## SbB$_3$N$_4$ (space group P$\bar{6}$m2, no. 187)
revPBE results
density of states within about 0.2 eV of the Fermi energy: 0.293 states/eV per atom

## SnSi4C (space group P3m1), -1.6% biaxial strain in the (0001) plane
LDA results
density of states within about 0.2 eV of the Fermi energy: 0.241 states/eV per atom

## PbVCSn (space group Pmm2)
LDA results
density of states within about 0.2 eV of the Fermi energy: 0.641 states/eV per atom

## Nd$_2$ZnTiO$_6$ (space group P4/mmm, no. 123)
PBEsol results
density of states within about 0.2 eV of the Fermi energy: 1.581 states/eV per atom
spin polarization near the Fermi level: 97.03 %
largest local magnetic moment (spin contribution): 2.971 Bohr magnetons

## MoPAs (space group Cm, no. 8), [100] axis strained uniaxially by +1.6%
rSCAN results
density of states within about 0.2 eV of the Fermi energy: 0.278 states/eV per atom

## AuInO$_2$ (space group P3m1, no. 156)
PBE+D3(BJ) results
density of states within about 0.2 eV of the Fermi energy: 0.521 states/eV per atom
average electron speed at the Fermi level: 1.113 10⁵ m/s

## La2BiAlO6 (space group P4/mmm)
PBE results
remark: doubtful
density of states within about 0.2 eV of the Fermi energy: 0.312 states/eV per atom

## Mn$_3$Co$_3$Sn$_2$ (space group Amm2, no. 38), -1% equibiaxial strain in (001)
PBE results
density of states within about 0.2 eV of the Fermi energy: 1.114 states/eV per atom
spin polarization near the Fermi level: -35.37 %
largest local magnetic moment (spin contribution): 2.402 Bohr magnetons
E$_{strained}$ − E$_{unstrained}$: 1.865 meV/atom
average in-plane stress (σ$_{xx}$ + σ$_{yy}$)/2 (tensile > 0): -1.817 GPa